Calculations on Cu2ZrSn (P63/mmc) with BEEF-vdW yield a magnetic moment per atom of 0.00 Bohr magnetons per atom.

Calculations on CoTh$_{3}$Te$_{2}$ (#63) with r²SCAN (remark: the magnetic order is undecided) yield a magnetic moment per atom of 0.00 Bohr magnetons per atom.

Calculations on Ba$_{2}$BN$_{2}$Br (#166) with r2SCAN+rVV10 yield a magnetic moment per atom of 0.00 Bohr magnetons per atom.

Calculations on Mg$_{2}$MnF$_{6}$ (#162) with r2SCAN+rVV10 yield a magnetic moment per atom of 0.00 Bohr magnetons per atom.

With HSE06, we obtain for Ti$_{2}$VO$_{5}$ (#15) a magnetic moment per atom of 0.00 Bohr magnetons per atom.

Calculations on CaCu$_{2}$In (#194) with r²SCAN yield a magnetic moment per atom of 0.00 Bohr magnetons per atom.

Calculations on Y$_{4}$ScPd$_{2}$Cd (#140) with r²SCAN yield a magnetic moment per atom of 0.12 Bohr magnetons per atom.

Calculations on LuFe$_{2}$Si$_{2}$ (#139) with r²SCAN yield a magnetic moment per atom of 0.99 Bohr magnetons per atom.

Calculations on ordered SrIn$_{0.5}$Al$_{1.5}$ (#8) with r²SCAN yield a magnetic moment per atom of 0.00 Bohr magnetons per atom.

Calculations on Cr7Se8 (C2/m) with r²SCAN yield a magnetic moment per atom of 1.73 Bohr magnetons per atom.

Calculations on MgSb$_{2}$(PO$_{4}$)$_{2}$(OH)$_{2}$ (#1) with r²SCAN yield a magnetic moment per atom of 0.00 Bohr magnetons per atom.

Calculations on SrNiIn$_{4}$ (#63) with r2SCAN+rVV10 yield a magnetic moment per atom of 0.00 Bohr magnetons per atom.

Calculations on SrHfAs$_{2}$ (#166) with r²SCAN yield a magnetic moment per atom of 0.00 Bohr magnetons per atom.

With r²SCAN, we obtain for Sc$_{2}$GeS$_{4}$ (#62) a magnetic moment per atom of 0.00 Bohr magnetons per atom.

With r2SCANh, we obtain for Sr$_{8}$Pt$_{8}$Te$_{8}$SO$_{47}$ (#1) a magnetic moment per atom of 0.00 Bohr magnetons per atom.

Calculations on Gd$_{2}$ZrO$_{5}$ (#15) with HSE06 yield a magnetic moment per atom of 0.00 Bohr magnetons per atom.

With r2SCANh, we obtain for CaMg7Zn16As16 (C2/m) a magnetic moment per atom of 0.00 Bohr magnetons per atom.

With GGA-PBEsol, we obtain for ordered Hg$_{0.25}$Cd$_{0.75}$Se (#115) a magnetic moment per atom of 0.00 Bohr magnetons per atom.

Calculations on Pb$_{7}$CdTi$_{8}$O$_{24}$ (#221) with HSE06 yield a magnetic moment per atom of 0.00 Bohr magnetons per atom.

With r²SCAN, we obtain for Mn$_{5}$GeB$_{2}$ (#140) a magnetic moment per atom of 1.33 Bohr magnetons per atom.

Calculations on BaMg2 (P63/mmc) with r2SCAN+rVV10 yield a magnetic moment per atom of 0.00 Bohr magnetons per atom.

Calculations on Ag$_{24}$IrP$_{7}$Te$_{32}$ (#1) with r2SCAN+rVV10 yield a magnetic moment per atom of 0.00 Bohr magnetons per atom.

Calculations on ordered W$_{0.625}$Mo$_{0.375}$ (#123) with r2SCAN+rVV10 yield a magnetic moment per atom of 0.00 Bohr magnetons per atom.

Calculations on FeCo$_{3}$Al$_{2}$ (#164) with r²SCAN yield a magnetic moment per atom of 0.85 Bohr magnetons per atom.

With r2SCAN+rVV10, we obtain for Heusler Ni2ZrIn (Fm-3m) a magnetic moment per atom of 0.00 Bohr magnetons per atom.

With r²SCAN, we obtain for Pd$_{6}$PbBi (#123) a magnetic moment per atom of 0.00 Bohr magnetons per atom.

With optB86b-vdW, we obtain for Tl2BaTe2 (R-3m) a magnetic moment per atom of 0.00 Bohr magnetons per atom.

Calculations on LiCu3 (I4/mmm) with r²SCAN yield a magnetic moment per atom of 0.00 Bohr magnetons per atom.

With r²SCAN, we obtain for Bi2RuO6 (P42/mnm) a magnetic moment per atom of 0.00 Bohr magnetons per atom.

Calculations on Cd$_{4}$Te$_{3}$O$_{11}$(TeO$_{3}$) (#2) with HSE06 yield a magnetic moment per atom of 0.00 Bohr magnetons per atom.

Calculations on Au$_{2}$GaBO$_{4}$ (#82) with r²SCAN yield a magnetic moment per atom of 0.00 Bohr magnetons per atom.

With r²SCAN, we obtain for Ni$_{4}$SiB (#62) a magnetic moment per atom of 0.00 Bohr magnetons per atom.